{"formula": "orthorhombic InGaN2 (010) [wurtzite (10-10)] on TiO2 (100) (P4_2/mnm)", "xc": "r²SCAN+rVV10", "work per unit area to separate the interface into two free surfaces [J/m2]": 1.41, "shortest distance across the interface [Å]": 1.85, "interface dipole potential [eV]": -0.37}
{"formula": "rock salt-type NaF (110)–Ir (111) interface", "xc": "r²SCAN+rVV10", "vertical distance across the interface [Å]": 2.43}
{"formula": "rhombohedral HgIn (01-12)/rhombohedral BaTiF6 (01-12) interface", "xc": "r²SCAN+rVV10 with HSE06 band edges", "remark": "this method failed a lab check: a barrier's change between two metals on one substrate", "n-SBH [eV]": 0.53, "p-SBH [eV]": 6.10}
{"formula": "TiSi/Si (111) contact, with segregated As", "xc": "r2SCAN", "interfacial energy γ [J/m2]": 1.16}
{"formula": "cubic TaN (100) on tetragonal SrHBr (001)", "xc": "r²SCAN+rVV10", "shortest distance across the interface [Å]": 3.07, "interface dipole potential [eV]": 1.10}
{"formula": "crystalline ScWN2 on amorphous ZrO2 with 7 O/nm² between them", "xc": "r2SCAN", "remark": "a learned potential made the glass", "work function of the metal surface exposed by separating the interface [eV]": 4.470}
{"formula": "R-3c Ga2O3(10-11) on R-3m KLaTe2(10-14)", "xc": "r²SCAN+rVV10 with HSE06 band edges", "valence band step from KLaTe2 to Ga2O3 [eV]": -3.08, "conduction band step from KLaTe2 to Ga2O3 [eV]": -0.41}
{"formula": "body-centered tetragonal In (110) on cubic In2O3 (100)", "xc": "r²SCAN+rVV10", "shortest distance across the interface [Å]": 2.11}
{"formula": "I-42d AgInS2(110) on P-4m2 AlInP2(100) [zincblende (110)]", "xc": "r²SCAN+rVV10", "remark": "not checked against measurements", "valence band step from AlInP2 to AgInS2 [eV]": -0.25, "conduction band step from AlInP2 to AgInS2 [eV]": -1.26}
{"formula": "hexagonal SrP (10-10) on α-Ge3N4 (10-10)", "xc": "r²SCAN+rVV10", "work per unit area to separate the interface into two free surfaces [J/m2]": 2.70, "shortest distance across the interface [Å]": 2.25, "interface dipole potential [eV]": -0.87}
{"formula": "In2Se3-tet/MoSeTe heterobilayer", "xc": "HSE06 with r²SCAN's spin-orbit shift", "computed energy gap of MoSeTe [eV]": 1.592, "computed energy gap of In2Se3-tet [eV]": 1.504}
{"formula": "VSi2/AlGaN2 (000-1) contact", "xc": "r²SCAN with HSE06 band edges", "remark": "this method failed its lab check", "n-SBH [eV]": 0.76, "p-SBH [eV]": 3.42}
{"formula": "LaAlO3/NaNbO3, strained to NaNbO3 (001)", "xc": "a dielectric-dependent hybrid + spin-orbit coupling", "valence band step from NaNbO3 to LaAlO3 [eV]": 0.203, "computed energy gap of LaAlO3 [eV]": 5.391, "computed energy gap of NaNbO3 [eV]": 3.531}
{"formula": "Fm-3m CsF(100) on F-43m AlP(110)", "xc": "r²SCAN+rVV10", "work per unit area to separate the interface into two free surfaces [J/m2]": 0.49, "shortest distance across the interface [Å]": 1.71, "interface dipole potential [eV]": -1.72}
{"formula": "tetragonal Zr5Te4 (110) on monoclinic CaGa4O7 (110)", "xc": "r²SCAN+rVV10", "remark": "this method failed a lab check: work of separation", "work per unit area to separate the interface into two free surfaces [J/m2]": 1.51}
{"formula": "PdTe2 contact to ML GaS", "xc": "r²SCAN+rVV10", "unrelaxed interfacial cleavage energy [J/m2]": 0.224, "out-of-plane spacing between the 2D layer and the electrode [Å]": 3.556, "contact work function [eV]": 4.793, "vacuum level change (sheet-covered minus bare surface) [eV]": -0.138}